First-principles data

(010) 180° DW in polar Pca21-phase ZrO$_{2}$, tetragonal mode not reversed, polar layers shifted ½ cell, strain ⊥ P: 0% along a, -1.5% along b by DFT (PBEsol) (remark: not checked against measurements) -> wall energy 299.8 mJ/m², barrier for the whole wall to move one step (with oxygen staying in its cation tetrahedron) 57.1 mJ/m², change in polarization across the wall (with oxygen staying in its cation tetrahedron) 114.6 μC/cm²
(100) boundary between ferroelectric domains with polarizations 180° apart in tetragonal Pb$_{0.833}$Ca$_{0.167}$TiO$_{3}$, a random 180-site arrangement, no configurational averaging by LDA on r²SCAN+rVV10 geometries (remark: not checked against measurements) -> wall energy 245 mJ/m²
the 180° domain wall on (010) in polar orthorhombic (Pca21) Hf0.5Zr0.5O2, with the tetragonal pattern reversed and the polar layers shifted by half a cell, cations ordered in planes that alternate along c, at -3% biaxial strain across the polar axis by DFT (r2SCAN) (remark: not checked against measurements) -> wall energy 243.8 mJ/m², barrier for the whole wall to move one step (with oxygen staying in its cation tetrahedron) 348.3 mJ/m², change in polarization across the wall (with oxygen staying in its cation tetrahedron) 124.7 μC/cm²
the 180° domain wall on (010) in polar orthorhombic (Pca21) HfO2, with the tetragonal pattern reversed and the polar layers in register, which is locally Pbca, at +1% biaxial strain across the polar axis by HSE06 on r²SCAN+rVV10 geometries (remark: not checked against measurements) -> wall energy 6 mJ/m², barrier for the whole wall to move one step (with oxygen crossing the cation plane) 282.3 mJ/m²
180° polarization domain wall on (10-10) in wurtzite-structure MgS, zigzag inversion domain wall, IDB* model by r²SCAN+rVV10 (remark: not checked against measurements) -> wall energy 90.6 mJ/m², barrier for the whole wall to move one step 190.9 mJ/m², field that removes the barrier for the whole wall to move at 0 K 21 MV/cm, change in polarization across the wall 109.3 μC/cm²
180° polarization domain wall on (21-30) in wurtzite-structure CuI, stepped IDB* (a kink each 2½ cells), propagating through movement of those kinks, under -3% c-plane biaxial strain by DFT (PBEsol) (remark: not checked against measurements; a lower form on the path isn't counted) -> wall energy -32.8 mJ/m²
the 180° domain wall on (11-20) in wurtzite Zn0.583Mg0.417O, the armchair inversion boundary, one random arrangement of 240 sites by HSE06 on r²SCAN+rVV10 geometries (remark: not checked against measurements) -> wall energy 150 mJ/m², mean barrier for the wall to move one step, held flat 129 mJ/m²
180° polarization domain wall on (10-10) in wurtzite-structure Al$_{0.500}$Mg$_{0.250}$Hf$_{0.250}$N, IDB* zigzag inversion boundary, a single random decoration of 216 lattice sites by r²SCAN+rVV10 (remark: not checked against measurements) -> wall energy 162 mJ/m², mean barrier for the wall to move one step, held flat 225 mJ/m²
180° polarization domain wall on (21-30) in wurtzite-structure AlP, stepped IDB* (a kink each 2½ cells), propagating through movement of those kinks, under -3% c-plane biaxial strain by r²SCAN+rVV10 (remark: not checked against measurements) -> wall energy 297.5 mJ/m², barrier for the whole wall to move one step 194.8 mJ/m², field that removes the barrier for the whole wall to move at 0 K 30 MV/cm, change in polarization across the wall 198.1 μC/cm²
180° polarization domain wall on (11-20) in wurtzite-structure Al$_{0.750}$Gd$_{0.250}$N, armchair polarity-inversion boundary, single sample of random alloy occupancy over 240 sites by HSE06 on r²SCAN+rVV10 geometries (remark: not checked against measurements) -> wall energy 228 mJ/m², mean barrier for the wall to move one step, held flat 182 mJ/m²
180° polarization domain wall on (21-30) in wurtzite-structure Al$_{0.833}$Sc$_{0.167}$N, IDB* model, kink interval 2½ cells, step mechanism: kink motion, random configurations: 1, sites: 216 by r²SCAN+rVV10 (remark: not checked against measurements) -> wall energy 241 mJ/m²
(100) boundary between ferroelectric domains with polarizations 180° apart in tetragonal PbTiO$_{3}$ by RPA@r²SCAN on r²SCAN+rVV10 geometries (remark: not checked against measurements; in a short cell, with convergence untested) -> wall energy 231 mJ/m², barrier for the whole wall to move one step 144.0 mJ/m²
180° polarization domain wall on (11-20) in wurtzite-structure Al$_{0.917}$Yb$_{0.083}$N, armchair polarity-inversion boundary, single sample of random alloy occupancy over 240 sites by r²SCAN+rVV10 (remark: not checked against measurements) -> wall energy 257 mJ/m², mean barrier for the wall to move one step, held flat 277 mJ/m²
180° polarization domain wall on (10-10) in wurtzite-structure Zn$_{0.750}$Be$_{0.250}$O, IDB* zigzag inversion boundary, a single random decoration of 216 lattice sites by r²SCAN+rVV10 (remark: not checked against measurements) -> wall energy 179 mJ/m², mean barrier for the wall to move one step, held flat 278 mJ/m²
the 180° domain wall on (10-10) in wurtzite Zn0.750Mg0.250O, the zigzag inversion boundary IDB*, one random arrangement of 216 sites by LDA on r²SCAN+rVV10 geometries (remark: not checked against measurements) -> wall energy 181 mJ/m², mean barrier for the wall to move one step, held flat 235 mJ/m²
180° polarization domain wall on (21-30) in wurtzite-structure GaN, stepped IDB* (a kink each 2½ cells), propagating through movement of those kinks, under +3% c-plane biaxial strain by DFT (PBEsol) (remark: not checked against measurements) -> wall energy 300.2 mJ/m², barrier for the whole wall to move one step 160.6 mJ/m², change in polarization across the wall 246.4 μC/cm²
180° polarization domain wall on (21-30) in wurtzite-structure Ga$_{0.565}$Sc$_{0.435}$N, IDB* model, kink interval 2½ cells, step mechanism: kink motion, random configurations: 1, sites: 216 by r²SCAN on r²SCAN+rVV10 geometries (remark: not checked against measurements) -> wall energy 212 mJ/m²
180° polarization domain wall on (10-10) in wurtzite-structure Al$_{0.417}$Ga$_{0.583}$N, IDB* zigzag inversion boundary, a single random decoration of 216 lattice sites by LDA on r²SCAN+rVV10 geometries (remark: not checked against measurements) -> wall energy 317 mJ/m², mean barrier for the wall to move one step, held flat 552 mJ/m²
180° polarization domain wall on (11-20) in wurtzite-structure Ga$_{0.750}$Sc$_{0.250}$N, armchair polarity-inversion boundary, single sample of random alloy occupancy over 240 sites by HSE06 on r²SCAN+rVV10 geometries (remark: not checked against measurements) -> wall energy 270 mJ/m², mean barrier for the wall to move one step, held flat 209 mJ/m²
180° polarization domain wall on (11-20) in wurtzite-structure BN, a-plane (armchair) inversion domain boundary, -2% basal-plane biaxial strain by DFT (r2SCAN) (remark: not checked against measurements) -> wall energy 1009.9 mJ/m², barrier for the whole wall to move one step 999.1 mJ/m², change in polarization across the wall 439.2 μC/cm²
180° polarization domain wall on (11-20) in wurtzite-structure LiI, a-plane (armchair) inversion domain boundary, -3% basal-plane biaxial strain by LDA on r²SCAN+rVV10 geometries (remark: not checked against measurements) -> wall energy 46.1 mJ/m², barrier for the whole wall to move one step 49.5 mJ/m²
180° polarization domain wall on (11-20) in wurtzite-structure AlN, a-plane (armchair) inversion domain boundary, +1% basal-plane biaxial strain by r²SCAN+rVV10 (remark: not checked against measurements) -> wall energy 283.7 mJ/m², barrier for the whole wall to move one step 275.4 mJ/m², field that removes the barrier for the whole wall to move at 0 K 25 MV/cm, change in polarization across the wall 260.3 μC/cm²
the 180° domain wall on (21-30) in wurtzite Ga0.685Sc0.315N, an IDB* with a kink every 2½ cells, whose step moves those kinks, one random arrangement of 216 sites by LDA on r²SCAN+rVV10 geometries (remark: not checked against measurements) -> wall energy 248 mJ/m²
180° polarization domain wall on (10-10) in wurtzite-structure AgI, zigzag inversion domain wall, IDB* model by LDA on r²SCAN+rVV10 geometries (remark: not checked against measurements; sensitive to the k-mesh; a lower form on the path isn't counted) -> wall energy -26.7 mJ/m²
the 180° domain wall on (10-10) in wurtzite Ga0.954B0.046N, the zigzag inversion boundary IDB*, one random arrangement of 216 sites by PBEsol on r²SCAN+rVV10 geometries (remark: not checked against measurements) -> wall energy 313 mJ/m², mean barrier for the wall to move one step, held flat 539 mJ/m²
the 180° domain wall on (010) in polar orthorhombic (Pca21) Zr0.806Ti0.194O2, with the tetragonal pattern kept and the polar layers in register, one random arrangement of 216 sites by LDA on r²SCAN+rVV10 geometries (remark: not checked against measurements; the walls aren't all flat) -> wall energy 124 mJ/m²
180° polarization domain wall on (31-40) in wurtzite-structure ZnO, IDB* wall with one kink per 3.5 unit cells, moving by kink propagation by HSE06 on r²SCAN+rVV10 geometries (remark: not checked against measurements) -> wall energy 159.8 mJ/m², barrier for the whole wall to move one step 63.9 mJ/m²
180° domain wall lying on (11-20) in R3c LiNbO$_{3}$, Y wall, +1% biaxial strain perpendicular to the polar axis by DFT (PBEsol) (remark: not checked against measurements) -> wall energy 137.8 mJ/m², barrier for the whole wall to move one step 34.5 mJ/m², change in polarization across the wall 156.5 μC/cm²
180° polarization domain wall on (11-20) in wurtzite-structure CuBr, a-plane (armchair) inversion domain boundary, -3% basal-plane biaxial strain by DFT (PBEsol) (remark: not checked against measurements; a lower form on the path isn't counted) -> wall energy -23.8 mJ/m²
180° domain wall lying on (11-20) in R3c LiNb$_{0.500}$Ta$_{0.500}$O$_{3}$, the Y wall, one random arrangement of 220 sites by r²SCAN on r²SCAN+rVV10 geometries (remark: not checked against measurements) -> wall energy 125 mJ/m², mean barrier for the wall to move one step, held flat 28 mJ/m²
180° polarization domain wall on (11-20) in wurtzite-structure CdSe, armchair inversion domain boundary by DFT (PBEsol) (remark: not checked against measurements) -> wall energy 108.4 mJ/m², barrier for the whole wall to move one step 99.1 mJ/m², change in polarization across the wall 98.5 μC/cm²
the 180° domain wall on (31-40) in wurtzite ZnSe, an IDB* with a kink every 3½ cells, whose step moves those kinks by DFT (r2SCAN) (remark: not checked against measurements) -> wall energy 151.3 mJ/m², barrier for the whole wall to move one step 59.1 mJ/m², change in polarization across the wall 115.3 μC/cm²